DFT results

Q: What does r²SCAN give for YPdCuSn2 [I-4m2]?
A: The interband contribution to ε<sub>2</sub> at 0.5 eV is 20, the interband contribution to ε<sub>2</sub> at 0.75 eV is 24, the interband contribution to ε<sub>2</sub> at 1 eV is 23, the interband contribution to ε<sub>2</sub> at 1.25 eV is 14, the interband contribution to ε<sub>2</sub> at 1.5 eV is 15 and the interband contribution to ε<sub>2</sub> at 2 eV is 12.

Q: What does r2SCAN+rVV10 give for C12H15ClO3 [P21]?
A: The carbon 2p occupation number per atom is 2.8, the band center ε_2p − E<sub>VBM</sub> of occupied C states is -4.33 eV, the hydrogen 1s occupation number per atom is 0.7, the band center ε_1s − E<sub>VBM</sub> of occupied H states is -4.75 eV, the oxygen 2p occupation number per atom is 4.6 and the band center ε_2p − E<sub>VBM</sub> of occupied O states is -3.66 eV.